Simulation summary

Within r2SCAN, Sr on Al's site in ScAl7N8 [Cm] (an ordered alloy, on the 2a site with 4 N neighbours at a mean 1.91 Å) is found to have a shortest Sr–N bond length, q = 0 of 2.30 Å, a Δr(Sr) from the lattice site, q = 0 of 0.16 Å, a shortest Sr–N bond length, q = -1 of 2.31 Å and a Δr(Sr) from the lattice site, q = -1 of 0.05 Å.